Within r²SCAN, an isolated sheet of Bi₂SeTe₂ (+1% uniaxial strain in its plane, at right angles to a shortest lattice vector) is found to have an electron effective mass m* of 0.12 m0. Within PET-OMAD-S (machine-learned potential), GeSi9 (space group Imm2) (+2.25% shear strain between [100] and [001]) is found to have an E_strain of 2.098 meV atom⁻¹ and a shearing stress of 1.421 GPa. ordered Sn₀.₂Si₀.₈ (space group C2/m, No. 12) was studied in PBEsol, where its VRH shear modulus G equals 49.63 GPa, its Hill-averaged Young's modulus equals 123.1 GPa, its Poisson's ratio (Voigt–Reuss–Hill average) equals 0.240, its calculated Vickers hardness (empirical relation) equals 7.495 GPa and its longitudinal sound speed in the polycrystalline material equals 6.522 km/s. Within PBEsol, Cu2AuAl (space group Fm-3m) is found to have a unit-cell edge length a of 6.009 Å, a calculated density of 10.75 g/cm^3, an avg. NN distance rNN of 2.602 Å, a shortest Cu nearest-neighbour distance of 2.602 Å and a maximum distance from Cu to its first-shell neighbors of 2.602 Å. Within PBE, Na2NiO2 (space group I4/mmm) is found to have a calculated density of 2.314 g/cm^3, an avg. NN distance rNN of 1.965 Å, a unit-cell edge length a of 4.481 Å, a c-axis lattice parameter of 9.770 Å and a min. NN distance for Ni of 1.702 Å. elpasolite Cs₂KInF₆ (space group Fm-3m, No. 225) (+4.5% shear strain between [110] and [001]) was studied in PET-MAD-S 1.6 (machine-learned potential), where its E_strain equals 1.474 meV atom⁻¹ and its shearing stress equals 0.539 GPa. BiSbTe₂ (space group P3m1, No. 156) was studied in MACE-MPA-0+D3(BJ) (machine-learned potential) (remark: without LO-TO splitting), where its top zone-centre optical mode equals 168 cm^-1. Within PBEsol, an isolated sheet of NiO₂ (+1.5% biaxial strain in its plane) is found to have a calculated energy band gap of 1.23 eV. SrSnCSe (space group R3m) (at 2 GPa) was studied in r²SCAN, where its unit-cell edge length a equals 4.112 Å, its c-axis lattice parameter equals 22.45 Å, its calculated density equals 4.504 g/cm^3, its avg. NN distance rNN equals 2.318 Å and its mean Sr-site bond distance (CN = 3) equals 2.537 Å. Mg2SnGeO6 (space group R3) was studied in PBEsol, where its electron effective mass m* equals 0.29 m0. Within PBE+D3(BJ), In₄Te₂SeS (space group Pm, No. 6) is found to have a VRH shear modulus G of 12.86 GPa, a Hill-averaged Young's modulus of 32.94 GPa and a Poisson's ratio (Voigt–Reuss–Hill average) of 0.281. ordered Ta₀.₄Nb₀.₆N (space group P-6m2, No. 187) (-2.25% biaxial strain in the (0001) plane) was studied in PET-OMat-S (machine-learned potential) (remark: without LO-TO splitting), where its top zone-centre optical mode equals 658 cm^-1.